DFT results

PBEsol run on Ta3Al2(100) slab (space group P4/mbm, No. 127), film thickness 10.4 Å finished: work function = 4.40 eV
PBEsol run on RuFeAl2 (space group Fm-3m), (110) surface, 6.2 Å film finished: work function = 4.81 eV
PBEsol run on VSi2O6(001) slab (space group C2/c, No. 15), film thickness 10.0 Å finished: work function = 7.09 eV
vdW-DF3-opt2 run on PtTe5(100) slab (space group P2/m, No. 10), film thickness 20.4 Å finished: work function = 5.04 eV
PBEsol run on NbGeAs(100) slab (space group P4/nmm, No. 129), film thickness 7.1 Å finished: work function = 4.47 eV
r²SCAN run on Zr4ZnGa(101) slab (space group P4/mcc, No. 124), film thickness 4.1 Å finished: work function = 3.72 eV
LDA run on Ti2Nb(001) slab (space group I4/mmm, No. 139), film thickness 4.4 Å finished: work function = 3.51 eV
HSE06 run on Mg4IrRhGe2(11-20) slab (space group P-6m2, No. 187), film thickness 4.3 Å finished: work function = 3.79 eV
HSE12s run on AgSn4Sb5(110) slab (space group I4/mmm, No. 139), film thickness 12.0 Å finished: work function = 4.62 eV
r²SCAN run on PdNi2InSb(11-20) slab (space group P3m1, No. 156), film thickness 4.2 Å finished: work function = 4.46 eV
r²SCAN run on Co2CuAl3 (space group P4/mmm), (101) surface, 5.4 Å film (remark: doubtful: the cells may be in different spin or electronic states, so their differences needn't come from the stated change) finished: work function = 4.16 eV
HSE06 run on PdNi2Al3(110) slab (space group P4/mmm, No. 123), film thickness 8.2 Å (remark: doubtful) finished: work function = 4.80 eV